Calculated properties

DFT-PBEsol gives cubic PdPtFe4 (F-43m, no. 216) (spins parallel) a magnetic moment of 1.7 μ_B/atom.

DFT-HSE06 gives tetragonal Zn3Co4Mg (P4/mmm, no. 123) a magnetic moment of 0.9 μ_B/atom.

DFT-r2SCAN predicts that PbMoF6 (R-3) has a magnetic moment of 0.2 μ_B/atom.

HISS predicts that trigonal RhNaRbF6 (P312, no. 149) has a magnetic moment of 0.1 μ_B/atom.

TM predicts that tetragonal NiCo3 (I4/mmm, no. 139) has a magnetic moment of 1.4 μ_B/atom.

DFT-r2SCAN gives WFe3Ni4 (I4/mmm) (at 2 GPa) a magnetic moment of 1.1 μ_B/atom.

DFT (LDA) gives orthorhombic CuSrO2 (Cmcm, no. 63) (-1% uniaxial strain along [010]) a magnetic moment of 0.0 μ_B/atom.

AM05 gives trigonal HfMnSb2 (P-3m1, no. 164) a magnetic moment of 1.0 μ_B/atom.